First-principles data

## hydroxylated α-Al₂O₃(0001) (15.3 bridging OH/nm²), Al atom (bonded to H and 2 C, and to O of the surface) of intact adsorbed AlHMe2, 0.73 nm⁻² coverage
r²SCAN on r²SCAN+rVV10 geometries results
Bader charge of Al (ground state): 2.31 e
Bader charge of Al (with the core hole, counting its charge): 2.39 e
adsorbate's gain of Bader electrons with the core hole (which overstates the charge transfer): 0.19